Relaxed structures from a DFT study of the reaction Al-N-H* + AlCl3 → Al-N-AlCl2* + HCl (next cycle's ligand exchange; following N-H* + AlMe3 → N-AlMe2* + CH4 and then N-AlMe2* + NH3 → N-AlMe(NH2)* + CH4 and then N-AlMe(NH2)* + NH3 → N-Al(NH2)2* + CH4; the grafted Al is bonded to one N and two NH2 of the surface) on β-Si3N4(0001) with 6.0 NH2 and 6.0 NH per nm²

They can include metastable forms, forms that only their symmetry keeps from distorting, and reference structures, such as a clean host or a free molecule. Many lattices were held, and may come from another functional. Learned potentials proposed many of the starting structures, and made any amorphous part.

A slab (2 Al, 2 Cl, 47 H, 71 N and 45 Si atoms), relaxed in r2SCAN+rVV10 with the first 60 atoms held:
167
Lattice="13.1581 0 0 -6.5791 11.3953 0 0 0 25" pbc="T T F"
H 10.907 0.976 6
H 6.859 1.361 6
H 1.971 1.461 6
H 4.328 4.775 6
H 0.28 5.159 6
H 8.55 5.26 6
H -2.251 8.573 6
H 6.859 8.958 6
H 1.971 9.058 6
H 4.546 1.866 6.36
H -0.657 2.727 6.36
H 9.268 3.005 6.359
H -2.033 5.664 6.36
H 5.922 6.525 6.36
H 2.69 6.803 6.359
H 4.546 9.463 6.36
H -0.657 10.323 6.36
H -3.89 10.602 6.359
N 8.772 0 7.197
Si 10.487 0.212 7.197
Si 7.731 1.378 7.197
Si 1.52 2.207 7.197
N -0.203 2.392 7.197
N 4.609 2.426 7.197
N 8.752 2.779 7.197
N 2.193 3.798 7.197
Si 3.908 4.011 7.197
Si 1.152 5.177 7.197
Si 8.099 6.006 7.197
N -1.97 6.225 7.197
N 6.376 6.19 7.197
N 2.173 6.577 7.197
N -4.386 7.597 7.197
Si -2.672 7.809 7.197
Si 7.731 8.975 7.197
Si 1.52 9.804 7.197
N -0.203 9.989 7.197
N 4.609 10.023 7.197
N -4.406 10.375 7.197
N 4.386 0 8.649
N 10.985 1.02 8.649
N 1.97 1.372 8.649
N 6.782 1.406 8.649
Si 5.059 1.591 8.649
Si -1.152 2.42 8.649
Si 9.251 3.586 8.649
N -2.193 3.798 8.649
N 4.406 4.818 8.649
N 0.203 5.205 8.649
N 8.549 5.171 8.649
Si -1.52 5.39 8.649
Si 5.427 6.218 8.649
Si 2.672 7.384 8.649
N 4.386 7.597 8.649
N -2.173 8.617 8.649
N 1.97 8.969 8.649
N 6.782 9.003 8.649
Si 5.059 9.188 8.649
Si -1.152 10.017 8.649
Si -3.908 11.183 8.649
N 8.77 0.001 10.12
Si 10.492 0.202 10.095
Si 7.74 1.393 10.099
Si 1.507 2.206 10.103
N -0.214 2.401 10.09
N 4.611 2.406 10.092
N 8.756 2.798 10.095
N 2.192 3.798 10.134
Si 3.913 3.994 10.101
Si 1.157 5.188 10.104
Si 8.088 6.01 10.103
N -1.96 6.215 10.095
N 6.36 6.19 10.095
N 2.186 6.587 10.095
N -4.387 7.601 10.132
Si -2.665 7.799 10.105
Si 7.732 8.988 10.101
Si 1.508 9.807 10.093
N -0.218 9.978 10.1
N 4.61 10.009 10.099
N -4.401 10.388 10.097
N 10.981 1.028 11.527
N 6.792 1.415 11.547
Si 5.074 1.562 11.542
Si -1.163 2.42 11.547
N 1.971 8.972 11.542
N 6.78 9.012 11.549
N 1.957 1.371 11.556
Si 9.246 3.61 11.557
N -2.192 3.809 11.645
N 4.411 4.795 11.558
N 0.219 5.236 11.563
N 8.533 5.185 11.558
Si -1.505 5.395 11.563
Si 5.415 6.205 11.551
Si 2.677 7.395 11.55
N -2.169 8.591 11.567
Si 5.055 9.216 11.59
Si -1.148 9.984 11.573
Si -3.912 11.191 11.561
N 4.391 7.599 11.668
N -2.187 11.369 11.654
N -0.152 2.428 12.923
N 4.552 2.412 12.916
N 8.735 2.756 12.942
N 6.422 6.201 12.931
N -2.026 6.255 12.947
N -4.425 10.324 12.95
Si 10.499 0.244 12.993
Si 7.719 1.386 13.011
Si 1.538 2.209 13.019
Si 3.906 3.982 13.005
Si 1.148 5.161 13.026
Si 8.119 6 13.031
N 2.197 6.524 12.95
Si -2.695 7.824 13.033
Si 7.71 8.957 12.995
Si 1.588 9.849 12.975
N -0.12 9.984 12.958
N 4.555 10.062 12.974
N 8.783 0.037 13.137
N 2.199 3.801 13.176
N 8.751 7.6 13.182
H 4.136 1.785 13.606
H 9.508 2.67 13.609
H -0.499 3.092 13.616
H -2.431 5.618 13.634
H 2.997 6.415 13.574
H -3.655 10.246 13.619
H -0.45 10.685 13.627
H 6 6.745 13.674
N 10.878 1.217 14.371
N 6.723 1.27 14.416
N 2.109 1.392 14.426
N 0.152 5.096 14.427
N 8.664 5.196 14.448
H 1.928 8.052 14.421
N -2.281 8.743 14.429
N 2.256 9.018 14.397
N 6.654 9.015 14.421
H 11.856 1.398 14.549
N 4.42 4.773 14.453
H 1.844 0.428 14.568
H 6.03 1.99 14.565
H 8.405 4.231 14.592
H 5.425 4.784 14.591
H -0.527 5.83 14.572
H -1.308 8.959 14.595
Al 4.409 9.201 14.614
H 6.635 9.972 14.777
H 10.429 0.867 15.209
H 7.045 8.479 15.201
H 7.22 1.059 15.272
H 2.061 1.92 15.287
H 3.966 4.409 15.283
H 0.616 4.844 15.29
H 8.628 5.732 15.307
H -2.756 8.48 15.283
H 1.971 9.482 15.26
H 5.069 6.768 15.365
N 4.398 7.503 15.545
H 3.515 7.006 15.585
N 4.5 10.009 16.244
H 4.683 10.95 16.549
Al 4.76 8.494 17.179
Cl 6.81 7.921 17.636
Cl 3.415 7.848 18.697

A slab (2 Al, 2 Cl, 47 H, 71 N and 45 Si atoms), relaxed in r2SCAN+rVV10 with the first 60 atoms held:
167
Lattice="13.1581 0 0 -6.5791 11.3953 0 0 0 25" pbc="T T F"
H 10.907 0.976 6
H 6.859 1.361 6
H 1.971 1.461 6
H 4.328 4.775 6
H 0.28 5.159 6
H 8.55 5.26 6
H -2.251 8.573 6
H 6.859 8.958 6
H 1.971 9.058 6
H 4.546 1.866 6.36
H -0.657 2.727 6.36
H 9.268 3.005 6.359
H -2.033 5.664 6.36
H 5.922 6.525 6.36
H 2.69 6.803 6.359
H 4.546 9.463 6.36
H -0.657 10.323 6.36
H -3.89 10.602 6.359
N 8.772 0 7.197
Si 10.487 0.212 7.197
Si 7.731 1.378 7.197
Si 1.52 2.207 7.197
N -0.203 2.392 7.197
N 4.609 2.426 7.197
N 8.752 2.779 7.197
N 2.193 3.798 7.197
Si 3.908 4.011 7.197
Si 1.152 5.177 7.197
Si 8.099 6.006 7.197
N -1.97 6.225 7.197
N 6.376 6.19 7.197
N 2.173 6.577 7.197
N -4.386 7.597 7.197
Si -2.672 7.809 7.197
Si 7.731 8.975 7.197
Si 1.52 9.804 7.197
N -0.203 9.989 7.197
N 4.609 10.023 7.197
N -4.406 10.375 7.197
N 4.386 0 8.649
N 10.985 1.02 8.649
N 1.97 1.372 8.649
N 6.782 1.406 8.649
Si 5.059 1.591 8.649
Si -1.152 2.42 8.649
Si 9.251 3.586 8.649
N -2.193 3.798 8.649
N 4.406 4.818 8.649
N 0.203 5.205 8.649
N 8.549 5.171 8.649
Si -1.52 5.39 8.649
Si 5.427 6.218 8.649
Si 2.672 7.384 8.649
N 4.386 7.597 8.649
N -2.173 8.617 8.649
N 1.97 8.969 8.649
N 6.782 9.003 8.649
Si 5.059 9.188 8.649
Si -1.152 10.017 8.649
Si -3.908 11.183 8.649
N 8.772 0.002 10.124
Si 10.493 0.206 10.096
Si 7.741 1.394 10.099
Si 1.507 2.206 10.102
N -0.217 2.398 10.091
N 4.614 2.406 10.092
N 8.757 2.8 10.097
N 2.191 3.796 10.123
Si 3.912 3.996 10.107
Si 1.157 5.185 10.104
Si 8.086 6.009 10.103
N -1.961 6.215 10.096
N 6.36 6.192 10.097
N 2.183 6.587 10.094
N -4.387 7.601 10.137
Si -2.664 7.799 10.106
Si 7.735 8.989 10.098
Si 1.509 9.808 10.091
N -0.217 9.975 10.1
N 4.611 10.013 10.092
N -4.399 10.387 10.098
N 10.986 1.02 11.537
N 6.798 1.408 11.549
Si 5.077 1.563 11.541
Si 2.676 7.392 11.549
N 1.977 8.975 11.538
N 6.779 9.018 11.548
N 1.955 1.37 11.553
Si -1.16 2.418 11.552
Si 9.247 3.615 11.558
N -2.19 3.808 11.649
N 4.404 4.791 11.565
N 0.22 5.24 11.563
N 8.536 5.192 11.562
Si -1.502 5.396 11.564
Si 5.407 6.195 11.55
N -2.172 8.592 11.571
Si 5.053 9.209 11.568
Si -1.148 9.984 11.572
Si -3.911 11.195 11.561
N 4.39 7.6 11.652
N -2.186 11.368 11.654
N -0.146 2.426 12.927
N 4.57 2.413 12.912
N 8.739 2.752 12.941
N 6.418 6.217 12.922
N -2.034 6.255 12.946
Si 10.504 0.227 13
Si 7.721 1.383 13.014
Si 1.55 2.219 13.016
Si 3.914 3.976 13.041
Si 1.159 5.168 13.024
Si 8.104 6.004 13.035
N 2.196 6.533 12.95
Si -2.698 7.825 13.036
Si 7.706 8.961 12.989
Si 1.589 9.842 12.973
N -0.118 9.987 12.957
N 4.547 10.04 12.959
N -4.426 10.325 12.953
N 2.2 3.808 13.137
N 8.789 0.032 13.164
N 8.742 7.607 13.21
H 4.177 1.789 13.616
H 9.513 2.676 13.606
H -0.472 3.118 13.606
H -2.42 5.614 13.64
H -3.653 10.244 13.617
H -0.446 10.692 13.622
H 5.912 6.546 13.736
H 2.922 6.572 13.673
N 10.929 1.189 14.37
N 6.725 1.275 14.42
N 2.124 1.423 14.425
N 0.166 5.093 14.431
N 8.64 5.187 14.449
H 1.952 8.034 14.436
N -2.267 8.745 14.43
N 2.25 9.009 14.397
N 6.636 9.117 14.444
H 11.898 1.446 14.499
Al 4.447 9.019 14.496
H 1.916 0.459 14.625
H 6.027 1.99 14.576
H 8.372 4.222 14.582
N 4.446 4.53 14.562
H -0.485 5.853 14.583
H -1.288 8.953 14.567
H 5.453 4.562 14.672
H 6.711 10.104 14.699
H 4.053 5.375 14.973
H 10.479 0.955 15.241
H 2.284 1.986 15.248
H 7.04 8.592 15.22
H 1.878 9.439 15.243
H 7.216 1.053 15.277
H 0.675 4.884 15.282
H 8.622 5.712 15.314
N 4.381 7.364 15.31
H -2.697 8.437 15.294
H 5.233 6.817 15.392
N 4.298 9.902 16.253
H 3.535 10.545 16.439
H 5.131 10.351 16.625
Al 4.064 8.095 16.959
Cl 2.055 8.007 17.695
Cl 5.604 7.725 18.388

A slab (2 Al, 2 Cl, 47 H, 71 N and 45 Si atoms), relaxed in r2SCAN+rVV10 with the first 60 atoms held:
167
Lattice="13.1581 0 0 -6.5791 11.3953 0 0 0 25" pbc="T T F"
H 10.907 0.976 6
H 6.859 1.361 6
H 1.971 1.461 6
H 4.328 4.775 6
H 0.28 5.159 6
H 8.55 5.26 6
H -2.251 8.573 6
H 6.859 8.958 6
H 1.971 9.058 6
H 4.546 1.866 6.36
H -0.657 2.727 6.36
H 9.268 3.005 6.359
H -2.033 5.664 6.36
H 5.922 6.525 6.36
H 2.69 6.803 6.359
H 4.546 9.463 6.36
H -0.657 10.323 6.36
H -3.89 10.602 6.359
N 8.772 0 7.197
Si 10.487 0.212 7.197
Si 7.731 1.378 7.197
Si 1.52 2.207 7.197
N -0.203 2.392 7.197
N 4.609 2.426 7.197
N 8.752 2.779 7.197
N 2.193 3.798 7.197
Si 3.908 4.011 7.197
Si 1.152 5.177 7.197
Si 8.099 6.006 7.197
N -1.97 6.225 7.197
N 6.376 6.19 7.197
N 2.173 6.577 7.197
N -4.386 7.597 7.197
Si -2.672 7.809 7.197
Si 7.731 8.975 7.197
Si 1.52 9.804 7.197
N -0.203 9.989 7.197
N 4.609 10.023 7.197
N -4.406 10.375 7.197
N 4.386 0 8.649
N 10.985 1.02 8.649
N 1.97 1.372 8.649
N 6.782 1.406 8.649
Si 5.059 1.591 8.649
Si -1.152 2.42 8.649
Si 9.251 3.586 8.649
N -2.193 3.798 8.649
N 4.406 4.818 8.649
N 0.203 5.205 8.649
N 8.549 5.171 8.649
Si -1.52 5.39 8.649
Si 5.427 6.218 8.649
Si 2.672 7.384 8.649
N 4.386 7.597 8.649
N -2.173 8.617 8.649
N 1.97 8.969 8.649
N 6.782 9.003 8.649
Si 5.059 9.188 8.649
Si -1.152 10.017 8.649
Si -3.908 11.183 8.649
N 8.77 0.001 10.121
Si 10.492 0.202 10.095
Si 7.74 1.394 10.099
Si 1.508 2.206 10.103
N -0.214 2.401 10.089
N 4.611 2.406 10.092
N 8.757 2.798 10.095
N 2.193 3.798 10.134
Si 3.913 3.995 10.101
Si 1.157 5.188 10.104
Si 8.088 6.01 10.102
N -1.959 6.215 10.096
N 6.36 6.19 10.095
N 2.186 6.588 10.096
N -4.387 7.602 10.131
Si -2.664 7.799 10.105
Si 7.732 8.988 10.099
Si 1.508 9.808 10.092
N -0.218 9.979 10.099
N 4.608 10.008 10.099
N -4.402 10.389 10.097
N 10.983 1.028 11.527
N 6.791 1.417 11.547
Si 5.073 1.562 11.543
Si -1.162 2.419 11.547
N 1.971 8.974 11.541
N 6.778 9.01 11.545
N 1.958 1.373 11.557
Si 9.248 3.61 11.556
N -2.19 3.809 11.645
N 4.411 4.796 11.559
N 0.221 5.234 11.563
N 8.536 5.185 11.556
Si -1.503 5.395 11.563
Si 5.415 6.206 11.552
Si 2.676 7.397 11.552
N -2.168 8.592 11.566
Si 5.054 9.215 11.591
Si -1.149 9.985 11.571
Si -3.915 11.19 11.563
N 4.389 7.599 11.671
N -2.189 11.369 11.655
N -0.149 2.428 12.922
N 4.553 2.413 12.917
N 8.737 2.758 12.942
N 6.426 6.198 12.929
N -2.022 6.256 12.947
Si 10.501 0.243 12.993
Si 7.72 1.39 13.011
Si 1.541 2.21 13.019
Si 3.91 3.984 13.007
Si 1.148 5.161 13.027
Si 8.122 5.999 13.03
N 2.19 6.528 12.954
Si -2.693 7.825 13.032
Si 7.707 8.95 12.991
Si 1.586 9.855 12.971
N -0.121 9.989 12.955
N 4.552 10.059 12.976
N -4.432 10.322 12.951
N 8.785 0.041 13.137
N 2.203 3.804 13.181
N 8.754 7.599 13.176
H 4.134 1.785 13.606
H 9.51 2.672 13.609
H -0.5 3.09 13.615
H -2.428 5.62 13.635
H 2.983 6.435 13.589
H -3.662 10.243 13.62
H -0.453 10.687 13.626
H 6.003 6.718 13.688
N 10.883 1.214 14.373
N 6.728 1.272 14.419
N 2.109 1.393 14.427
N 0.15 5.089 14.426
N 8.666 5.198 14.449
H 1.911 8.066 14.422
N -2.28 8.745 14.427
N 2.245 9.03 14.397
N 6.644 8.988 14.411
N 4.444 4.768 14.456
H 1.843 0.43 14.569
H 11.864 1.385 14.552
H 6.031 1.989 14.569
H 8.409 4.233 14.594
H 5.45 4.741 14.588
H -0.528 5.82 14.583
H -1.307 8.96 14.594
Al 4.41 9.193 14.617
H 6.634 9.935 14.793
H 10.433 0.864 15.211
H 7.03 8.43 15.178
H 7.23 1.068 15.274
H 2.065 1.921 15.288
H 3.987 4.406 15.286
H 0.603 4.803 15.283
H 8.624 5.737 15.306
H 4.885 6.676 15.318
H -2.756 8.487 15.282
H 1.956 9.499 15.256
N 4.347 7.499 15.564
H 3.406 7.129 15.673
N 4.544 9.992 16.247
H 4.695 10.936 16.561
Al 4.834 8.475 17.173
Cl 6.893 7.851 17.536
Cl 3.592 7.886 18.795

A slab (2 Al, 2 Cl, 47 H, 71 N and 45 Si atoms), relaxed in r2SCAN+rVV10 with the first 60 atoms held:
167
Lattice="13.1581 0 0 -6.5791 11.3953 0 0 0 25" pbc="T T F"
H 10.907 0.976 6
H 6.859 1.361 6
H 1.971 1.461 6
H 4.328 4.775 6
H 0.28 5.159 6
H 8.55 5.26 6
H -2.251 8.573 6
H 6.859 8.958 6
H 1.971 9.058 6
H 4.546 1.866 6.36
H -0.657 2.727 6.36
H 9.268 3.005 6.359
H -2.033 5.664 6.36
H 5.922 6.525 6.36
H 2.69 6.803 6.359
H 4.546 9.463 6.36
H -0.657 10.323 6.36
H -3.89 10.602 6.359
N 8.772 0 7.197
Si 10.487 0.212 7.197
Si 7.731 1.378 7.197
Si 1.52 2.207 7.197
N -0.203 2.392 7.197
N 4.609 2.426 7.197
N 8.752 2.779 7.197
N 2.193 3.798 7.197
Si 3.908 4.011 7.197
Si 1.152 5.177 7.197
Si 8.099 6.006 7.197
N -1.97 6.225 7.197
N 6.376 6.19 7.197
N 2.173 6.577 7.197
N -4.386 7.597 7.197
Si -2.672 7.809 7.197
Si 7.731 8.975 7.197
Si 1.52 9.804 7.197
N -0.203 9.989 7.197
N 4.609 10.023 7.197
N -4.406 10.375 7.197
N 4.386 0 8.649
N 10.985 1.02 8.649
N 1.97 1.372 8.649
N 6.782 1.406 8.649
Si 5.059 1.591 8.649
Si -1.152 2.42 8.649
Si 9.251 3.586 8.649
N -2.193 3.798 8.649
N 4.406 4.818 8.649
N 0.203 5.205 8.649
N 8.549 5.171 8.649
Si -1.52 5.39 8.649
Si 5.427 6.218 8.649
Si 2.672 7.384 8.649
N 4.386 7.597 8.649
N -2.173 8.617 8.649
N 1.97 8.969 8.649
N 6.782 9.003 8.649
Si 5.059 9.188 8.649
Si -1.152 10.017 8.649
Si -3.908 11.183 8.649
N 8.771 0.002 10.123
Si 10.492 0.205 10.096
Si 7.743 1.395 10.098
Si 1.506 2.206 10.102
N -0.217 2.399 10.092
N 4.613 2.407 10.089
N 8.756 2.801 10.098
N 2.192 3.797 10.133
Si 3.913 3.997 10.105
Si 1.155 5.186 10.105
Si 8.083 6.008 10.107
N -1.961 6.213 10.096
N 6.356 6.19 10.103
N 2.182 6.587 10.095
N -4.388 7.599 10.133
Si -2.666 7.797 10.104
Si 7.734 8.986 10.098
Si 1.51 9.807 10.093
N -0.216 9.974 10.098
N 4.609 10.013 10.091
N -4.399 10.386 10.092
N 10.983 1.021 11.537
N 6.797 1.414 11.546
Si 5.078 1.554 11.53
N 1.973 8.975 11.542
N 6.78 9.02 11.547
N 1.953 1.366 11.553
Si -1.166 2.418 11.551
Si 9.242 3.617 11.561
N -2.195 3.808 11.648
N 4.41 4.79 11.569
N 0.216 5.231 11.565
N 8.525 5.19 11.568
Si -1.507 5.395 11.564
Si 5.413 6.203 11.569
Si 2.674 7.395 11.55
N 4.386 7.6 11.65
N -2.17 8.586 11.568
Si 5.053 9.21 11.568
Si -1.146 9.976 11.569
Si -3.904 11.192 11.55
N -2.181 11.363 11.638
N -0.155 2.424 12.929
N 4.542 2.39 12.897
N 8.74 2.752 12.944
N -2.038 6.25 12.948
N 2.182 6.534 12.947
N -4.4 10.323 12.938
Si 10.499 0.223 12.998
Si 7.721 1.385 13.011
Si 1.538 2.207 13.014
Si 3.904 3.96 13.008
Si 1.151 5.164 13.027
Si 8.09 6.006 13.043
N 6.4 6.213 12.96
Si -2.705 7.82 13.033
Si 7.714 8.972 12.99
Si 1.586 9.842 12.979
N -0.121 9.985 12.956
N 4.542 10.041 12.952
N 8.783 0.035 13.155
N 2.195 3.797 13.169
N 8.737 7.607 13.192
H 4.135 1.764 13.591
H 9.511 2.678 13.612
H -0.483 3.112 13.61
H -2.455 5.614 13.63
H -3.621 10.224 13.595
H -0.454 10.686 13.623
H 2.915 6.534 13.656
H 5.94 6.635 13.777
N 10.919 1.163 14.387
N 6.714 1.284 14.412
N 2.111 1.391 14.42
N 0.154 5.095 14.431
N -2.279 8.744 14.425
N 2.259 9.055 14.42
N 6.679 9.183 14.43
H 1.916 0.41 14.549
H 11.888 1.41 14.528
H 6.013 2.004 14.529
N 4.421 4.65 14.494
N 8.655 5.198 14.455
H -0.53 5.832 14.545
H 1.986 8.08 14.53
Al 4.497 9.026 14.497
H 8.381 4.234 14.586
H -1.301 8.951 14.571
H 5.415 4.693 14.68
H 6.791 10.166 14.681
H 4.355 6.434 14.951
N 4.557 7.384 15.234
H 7.041 8.639 15.218
H 1.925 9.547 15.246
H 10.472 0.887 15.251
H 7.212 1.123 15.278
H 2.086 1.911 15.286
H 3.919 4.316 15.307
H 0.658 4.936 15.296
H 8.566 5.73 15.313
H -2.733 8.464 15.285
N 4.566 9.791 16.307
H 5.305 10.442 16.553
H 3.715 10.184 16.699
Al 4.815 7.943 16.916
Cl 6.859 7.833 17.633
Cl 3.392 7.483 18.436
